First-principles data

r2SCAN meta-GGA gives AgSnTeS4 (Imma) a real part of the dielectric function at 633 nm of 13 and an ε_2 at 633 nm of 3.6.
r2SCAN meta-GGA gives La3Y (I4/mmm) an electric field gradient V_zz at Y of -1.39 ×10²¹ V/m² and an EFG asymmetry parameter η at the Y site of 0.00.